Q: What does rev-vdW-DF2//r²SCAN+rVV10 give for Mo(C6H6)2 adsorbed on amorphous Al2O3 with 7.2 OH per nm² (coverage 0.90 per nm², intact) (remark: not checked against measurements; one small patch, and a learned potential made the glass; the surface is metastable, as it has a lower form)?
A: The adsorption energy (negative if bound) is -0.81 eV.

Task: estimate the RPBE//rev-vdW-DF2 result for CH3C(CH2)CH3 adsorbed on θ-CuAl2(001) with Al termination (remark: the same calculation in rev-vdW-DF2 missed its lab check).
Answer: adsorption energy E_ads (negative = bound) -0.12 eV and ΔE_form (ref. CH4(g) and H2(g)) 3.56 eV